r2SCAN on r2SCAN+rVV10 geometries gives one N2 molecule in amorphous WO3 (remark: not checked against measurements; a learned potential made the glass; its cells are open ones, with large voids; in some cells the gas only turns or shifts at the saddle, or a lower path may be missing, or the top is approximate, as no saddle converged, or what the saddle joins is unconfirmed, or the barrier is only a lower bound for its path) a barrier to permeation (highest point of the easiest path through the glass, relative to the free gas, median over 3 cells) of -0.03 eV. rev-vdW-DF2 on r2SCAN+rVV10 geometries gives one triplet O2 molecule in Y2Si2O7 (amorphous) (at one cell's bottleneck, in a ring of 2 Y, 3 Si and 5 O atoms, centred 1.61 Å from the nearest atom of the undisturbed glass, closest contact O to O 2.32 Å) (remark: not checked against measurements; a learned potential made the glass; bonds of the glass change; the search can miss sites where the gas takes an electron or reacts; a lower path may be missing) a barrier to permeation (highest point of the easiest path through the glass, relative to the free gas) of 3.08 eV and a barrier to diffusion (highest point of the easiest path through the glass, relative to the lowest site) of 2.92 eV. PBE0-D3(BJ) on r2SCAN+rVV10 geometries gives one N2 molecule in amorphous As2Se3 (at one cell's bottleneck, centred 2.17 Å from the nearest atom of the undisturbed glass, closest contact N to As 2.96 Å) (remark: not checked against measurements; a learned potential made the glass; one of the path's saddles is unconfirmed, so the barrier may be too low; a lower path may be missing; the top is approximate, as no saddle converged) a barrier to permeation (highest point of the easiest path through the glass, relative to the free gas) of 0.87 eV and a barrier to diffusion (highest point of the easiest path through the glass, relative to the lowest site) of 0.98 eV. r2SCAN+rVV10 gives one He atom in LaAlO3 (amorphous) (at one cell's bottleneck, in a ring of 2 Al, 2 La and 4 O atoms, centred 1.79 Å from the nearest atom of the undisturbed glass, closest contact He to O 2.08 Å) (remark: not checked against measurements; a learned potential made the glass) a barrier to permeation (highest point of the easiest path through the glass, relative to the free gas) of 1.00 eV, a barrier to diffusion (highest point of the easiest path through the glass, relative to the lowest site) of 0.89 eV and a zero-point correction to the barrier to permeation of 0.07 eV. rev-vdW-DF2 on r2SCAN+rVV10 geometries gives one triplet O2 molecule in amorphous MgAl2O4 (at one cell's bottleneck, centred 1.05 Å from the nearest atom of the undisturbed glass, closest contact O to Al 2.02 Å) (remark: not checked against measurements; a learned potential made the glass; bonds of the glass change; the search can miss sites where the gas takes an electron or reacts; for the intact gas, which may also react with the glass; what the saddle joins is unconfirmed; the gas is partly an ion, which semilocal DFT favours; some of the gas's spin passes to the glass; another electronic state may be lower; a lower path may be missing; the top is approximate, as no saddle converged) a barrier to permeation (highest point of the easiest path through the glass, relative to the free gas) of 3.28 eV and a barrier to diffusion (highest point of the easiest path through the glass, relative to the lowest site) of 1.84 eV. PBE0-D3(BJ) on r2SCAN+rVV10 geometries gives one Kr atom in Zr2Al2O7 (amorphous) (closest guest–host pair Kr···O at 2.47 Å, in one cell's bottleneck centred 0.98 Å from the nearest atom of the glass without the guest) (remark: not checked against measurements; a learned potential made the glass; bonds of the glass change; what the saddle joins is unconfirmed; the barrier is only a lower bound for its path; a lower path may be missing) a barrier to permeation (highest point of the easiest path through the glass, relative to the free gas) of 5.94 eV and a barrier to diffusion (highest point of the easiest path through the glass, relative to the lowest site) of 4.09 eV. r2SCAN+rVV10 predicts that one Ar atom in SnO2 (amorphous) (at one cell's bottleneck, in a ring of 5 Sn and 5 O atoms, centred 1.46 Å from the nearest atom of the undisturbed glass, closest contact Ar to O 2.46 Å) (remark: not checked against measurements; a learned potential made the glass; bonds of the glass change) has a barrier to permeation (highest point of the easiest path through the glass, relative to the free gas) of 3.97 eV, a barrier to diffusion (highest point of the easiest path through the glass, relative to the lowest site) of 2.95 eV and a zero-point correction to the barrier to permeation of 0.03 eV. r2SCAN on r2SCAN+rVV10 geometries predicts that one H2O molecule in Hf2Si2O5N2 (amorphous) (closest guest–host pair H···O at 1.40 Å, in one cell's bottleneck centred 1.69 Å from the nearest atom of the glass without the guest) (remark: not checked against measurements; a learned potential made the glass; bonds of the glass change; for the intact gas, which may also react with the glass; the gas reacts beyond the saddle; a lower path may be missing) has a barrier to permeation (highest point of the easiest path through the glass, relative to the free gas) of 3.05 eV and a barrier to diffusion (highest point of the easiest path through the glass, relative to the lowest site) of 4.60 eV.